Computed values

Crystal  Symmetry  System  Theory  Formation energy [eV per atom]  lab value
tetragonal Ba4SiP4  #114  -  LAK  -1.0  -
Rh2Si2Se  P-4m2  no spin  r2SCAN+rVV10  -0.5  -
alpha-Zn3(PO4)2  C2/c  -  DFT-r2SCAN  -2.1  Zn3(PO4)2 (phase not stated): formation enthalpy -2.306 eV/atom (298 K)
Cd4Zn11Co2SnS18  P3m1  -  DFT-r2SCAN  -0.8  -
rhombohedral MgAl2TeSe3  #160  -  r2SCAN+rVV10  -1.0  -
monoclinic Cu3Zn2O5  #5  -  DFT-r2SCAN  -1.1  -
CrAs  P4/nmm  -  r2SCAN+rVV10  -0.3  -
Tl2YCuSe3  P63/mmc  -  r2SCAN+rVV10  -1.0  -
Y2IrSe5  Pbam  -  r2SCAN+rVV10  -1.4  -
monoclinic Fe2WO6  #9  -  r2SCAN+U  -1.9  -
monoclinic Lu2RuO5  #14  -  DFT-r2SCAN  -2.8  -
monoclinic Mn4Fe5  #11  -  DFT-r2SCAN  0.1  -
rhombohedral BaIn2Sn2Sb2  #166  -  DFT-r2SCAN  -0.5  -
YFeScCrN4  C2/m  -  DFT-r2SCAN  -1.2  -
triclinic SrRu2SiBi2  #2  -  DFT-r2SCAN  -0.5  -
cubic CeIr2  #227  spin polarization neglected  DFT-r2SCAN  -0.8  -
monoclinic AgZnBSe3  #4  -  r2SCAN+rVV10  -0.4  -
LaLuV2O6  P21  -  r2SCAN+U  -3.2  -
hexagonal AuIn2GaO5  #194  -  DFT-r2SCAN  -1.6  -
Sr2In3N2  Immm  -  DFT-r2SCAN  -0.5  -
monoclinic Ni5FeTe4  #7  -  DFT-r2SCAN  0.0  -
HfTiCrMn3  R-3m  -  DFT-r2SCAN  -0.1  -
trigonal Cr2Ge  #164  -  DFT-r2SCAN  0.2  -
monoclinic Zr2VO5  #9  -  r2SCAN+U  -3.3  -
Ga2TiS5  Cm  -  r2SCAN+rVV10  -1.0  -
triclinic Sr2LuYAl2Ti2O12  #1  -  DFT-r2SCAN  -3.5  -
hexagonal ZnAlGeN3  #169  -  DFT-r2SCAN  -0.7  -
orthorhombic Gd2Zn2O5  #33  -  DFT-r2SCAN  -2.7  -
monoclinic Y3MnO6  #15  -  r2SCAN+U  -3.5  -
tetragonal FePb2Sb  #139  -  r2SCAN+rVV10  0.1  -
monoclinic Ta2Se5  #11  -  r2SCAN+rVV10  -0.8  -
monoclinic MgNiMnO4  #15  -  r2SCAN+U  -2.0  -